According to r²SCAN+rVV10, rock salt AlN (under no external stress) has an a of 4.034 Å.

At the r²SCAN+rVV10 level, perovskite SrTiO3 with 1 La for Sr and 1 Al for Ti in 4 formula units (lowest arrangement found, (001) film at 0% biaxial strain, space group P1, pseudocubic axes a ≤ b) (remark: not checked against measurements; for one orientation of the dopants) shows a lattice constant a of 3.865 Å, a lattice parameter b of 3.865 Å, a unit cell parameter c of 3.881 Å, a volume per formula unit of 57.98 Å³, an average cation–anion–cation bond angle between linked octahedra of 172.0 deg and a maximum deviation of the cell angles from 90° of 0.1 deg.

According to r2SCAN, orthorhombic Ni₂Ge (lattice parameters b < a < c) has a lattice constant a of 5.093 Å, a lattice parameter b of 3.788 Å and a unit-cell parameter c of 7.186 Å.

At the RPBE level, the lutetium silicide LuSi (Cmcm) (with b the longest axis and c the shortest) shows a lattice constant a of 4.189 Å, a lattice parameter b of 10.364 Å and a unit-cell parameter c of 3.787 Å. Measurements on it find a = 4.15, c = 3.75 Å (on the paper's own axes).

According to LDA, Sc-doped wurtzite GaN with Sc on 33.3% of cation sites, filling adjacent (0001) planes one after another (fully relaxed Ga₃₂Sc₁₆N₄₈ supercell) has an a of 3.248 Å and a c lattice parameter of 5.235 Å.

At the r²SCAN+rVV10 level, Hf-doped SrTiO₃ perovskite (1 Hf replacing Ti per 4 f.u.) (film orientation: (001), biaxial strain: 0%, SG: P1, axes: pseudocubic, a ≤ b) (remark: not checked against measurements; for one orientation of the dopants) shows a lattice constant a of 3.946 Å, a lattice parameter b of 3.946 Å, a unit cell parameter c of 3.969 Å, a volume per formula unit of 61.78 Å³, an average cation–anion–cation bond angle between linked octahedra of 167.8 deg and a maximum deviation of the cell angles from 90° of 0.1 deg.

At the PBEsol level, Zn/O co-doped AlN (2.08% Zn on metal sites, 2.08% O on anion sites) constrained to the flat-layered hexagonal geometry (stress-free, Al₄₇ZnN₄₇O SQS supercell, one configuration) (remark: not checked against measurements) shows an a of 3.303 Å and a c lattice parameter of 4.151 Å.

At the r²SCAN+rVV10 level, rock salt AlN with Ca on 16.7% of the cation sites and Ti on 16.7% of the cation sites (stress-free, one quasi-random Al32Ca8Ti8N48 cell) (remark: not checked against measurements) shows an a of 4.234 Å.

According to r2SCAN, zinc blende GaN doped with 8.33% Lu on the cation sites (stress-free, Ga₄₄Lu₄N₄₈ SQS supercell, one configuration) (remark: not checked against measurements) has an a of 4.550 Å.

At the PBEsol level, wurtzite AlN with Lu on 33.3% of the cation sites (stress-free, one quasi-random Al32Lu16N48 cell) (remark: not checked against measurements) shows an a of 3.317 Å and a c lattice parameter of 5.102 Å.

According to LDA, a TiO₂/SnO₂ superlattice (anatase structure, (001) orientation) (2 and 2 cation planes in turn, stress-free, space group Pmma, the ideal anatase cell's axes a ≤ b) (remark: not checked against measurements) has a lattice constant a of 3.797 Å, a lattice parameter b of 3.873 Å, a unit cell parameter c of 10.016 Å and a volume per formula unit of 36.82 Å³.

At the RPBE level, CsCl-type ScPd shows a lattice constant a of 3.348 Å. In the lab, it shows a = 3.282 Å (CsCl type).

At the PBEsol level, Lu-doped wurtzite AlN with Lu on 4.17% of cation sites (stress-free, Al₄₆Lu₂N₄₈ SQS supercell, one configuration) (remark: not checked against measurements) shows an a of 3.137 Å and a c lattice parameter of 5.004 Å.

At the PBEsol level, polar o-HfO₂ co-doped on the cation sublattice with Si (6.25%) and Ce (6.25%) (stress-free, Hf₂₈Si₂Ce₂O₆₄ SQS supercell, one configuration) (remark: not checked against measurements) shows an a of 5.273 Å, a lattice constant b of 5.040 Å and a c lattice parameter of 5.051 Å.

At the r2SCAN level, polar orthorhombic (Pca21) HfO2 with Fe on 12.5% of the cation sites and compensating vacancies on 3.12% of the O sites (stress-free, one quasi-random Hf28Fe4O62 cell) (remark: not checked against measurements) shows an a of 5.244 Å, a lattice constant b of 5.016 Å and a c lattice parameter of 5.060 Å.

At the PBEsol level, Ge (Fd-3m) shows a lattice constant a of 5.675 Å.

At the PBEsol level, B4 AlN with 8.33% As occupancy of the anion site (fully relaxed Al₄₈N₄₄As₄ supercell) (remark: not checked against measurements) shows an a of 3.183 Å and a c lattice parameter of 5.094 Å.

At the r2SCAN level, zinc blende Al0.67Sc0.33N with Ca on 18.8% of the cation sites and compensating vacancies on 6.25% of the N sites (stress-free, one quasi-random Al23Sc16Ca9N45 cell) (remark: not checked against measurements) shows an a of 4.690 Å.

According to r2SCAN, NbIr intermetallic (Pmma) (remark: the lattice has imaginary phonons at 295 K in one or more functionals) has a lattice constant a of 13.7523 Å, a lattice parameter b of 2.8576 Å and a unit-cell parameter c of 4.8453 Å.

At the r²SCAN+rVV10 level, polar o-Hf₀.₅Zr₀.₅O₂ with 6.25% of the cations replaced by Ba and 3.12% of the O sites left vacant as compensation ((111) film, -2% biaxial strain, one Hf₁₅Zr₁₅Ba₂O₆₂ SQS) (remark: not checked against measurements) shows an a of 5.257 Å, a lattice constant b of 4.997 Å and a c lattice parameter of 5.084 Å.

At the r²SCAN+rVV10 level, layered hexagonal (held flat) GaN with In on 4.17% of the cation sites (stress-free, one quasi-random Ga46In2N48 cell) (remark: not checked against measurements) shows an a of 3.317 Å and a c lattice parameter of 4.725 Å.

At the HSE06 level, polar orthorhombic (Pca2_1) Hf₀.₅Zr₀.₅O₂, Gd on 12.5% of cation sites, Ce on 6.25% of cation sites, compensating O vacancies on 3.12% of O sites (stress-free, Hf₁₃Zr₁₃Gd₄Ce₂O₆₂ SQS supercell, one configuration) (remark: not checked against measurements; the polar phase is strongly distorted; a more distorted form of the stress-free polar phase is lower) shows an a of 5.256 Å, a lattice constant b of 5.139 Å and a c lattice parameter of 5.156 Å.

At the PBEsol level, Mg+Nb co-substituted rocksalt GaN (cation-site fractions: 33.3% Mg, 16.7% Nb) (stress-free, Ga₂₄Mg₁₆Nb₈N₄₈ SQS supercell, one configuration) (remark: not checked against measurements) shows an a of 4.307 Å.

At the LDA level, Ga-doped wurtzite Al₀.₇₅Sc₀.₂₅N with Ga on 8.33% of cation sites ((0001) film, -2% biaxial strain, one Al₃₂Sc₁₂Ga₄N₄₈ SQS) (remark: not checked against measurements) shows an a of 3.140 Å and a c lattice parameter of 5.078 Å.